DFT results

| formula | system | functional | remark | Fermi level, counted upwards from the conduction band minimum, at which the ion takes two electrons and parts into a neutral O vacancy and a distant ion (charge +1) [eV] |
|---|---|---|---|---|
| substitutional F at the O site in a-InGaZnO with In:Ga:Zn = 2:1:2 | at an O site originally bonded to Zn at 1.98 Å, In at 2.08 Å, In at 2.09 Å | DFT (r2SCAN) | a learned potential made the glass; not checked against measurements; one site in one model | 0.81 |
| Cl on O's site in amorphous InGaZnO4 | at an O site originally bonded to Zn at 1.96 Å, In at 2.03 Å, In at 2.08 Å | hybrid DFT (HSE06) | a learned potential made the glass; not checked against measurements; one site in one model | 0.16 |
| substitutional Cl at the O site in a-InGaZnO with In:Ga:Zn = 1:1:2 | mean over sites | DFT (r2SCAN) | a learned potential made the glass; not checked against measurements; the sites that gave a value needn't be typical | 0.56 |
| Cl on O's site in amorphous In-Ga oxide (In:Ga = 1:1) | mean over sites | HISS | a learned potential made the glass; not checked against measurements; the sites that gave a value needn't be typical | 0.42 |
| F on O's site in amorphous In-Ga oxide (In:Ga = 1:2) | at an O site originally bonded to Ga at 1.81 Å, Ga at 1.86 Å, In at 2.06 Å | DFT (r2SCAN) | a learned potential made the glass; not checked against measurements; one site in one model | 0.51 |
| substitutional F at the O site in a-InGaZnO with In:Ga:Zn = 10:1:1 | mean over sites | HSE06 (relaxed in HSE06) | a learned potential made the glass; not checked against measurements; the sites that gave a value needn't be typical; some of the neutral vacancies are shallow in r2SCAN, and may ionise in a larger cell | 0.83 |
| substitutional chlorine impurity (Cl_O) in an amorphous oxide of In and Zn in the atomic ratio 2:1 | at an O site originally bonded to In at 2.11 Å, In at 2.14 Å, In at 2.16 Å, Zn at 2.39 Å | HSE06 (relaxed in HSE06) | a learned potential made the glass; not checked against measurements; one site in one model | 0.91 |